Simulation summary

formula	space group	system	theory	electronic density of states near the Fermi level (within about 0.2 eV) [states/eV per atom]
Ni₃PtGe₄	P4/mmm	-	DFT-PBEsol	0.534
Ni2Ge	P63/mmc	+2% biaxial strain in the (0001) plane	DFT (r2SCAN)	0.614
Cr3Si-type HgZr₃	-	-	DFT (LDA)	0.678
Ir₅Ru	C2/m	-	rVV10	0.863